Simulation summary

With PET-OMat-S (machine-learned potential), we obtain for Ag3Rh (P-6m2) (on the lattice of Ru3Rh) (remark: without LO-TO splitting) a highest phonon wavenumber at q = 0 (without LO–TO splitting) of 310 cm-1.
Calculations on AlB2-type zirconium diboride (at 10 GPa) with DFT-PBEsol (remark: without LO-TO splitting) yield a highest phonon wavenumber at q = 0 (without LO–TO splitting) of 830 cm-1.
With DFT-PBEsol, we obtain for MgCuO2 (R3m) (remark: without LO-TO splitting) a highest phonon wavenumber at q = 0 (without LO–TO splitting) of 575 cm-1.
Calculations on trigonal GaAl2N3 (P3m1, No. 156) with DFT-PBEsol (remark: without LO-TO splitting) yield a highest phonon wavenumber at q = 0 (without LO–TO splitting) of 773 cm-1.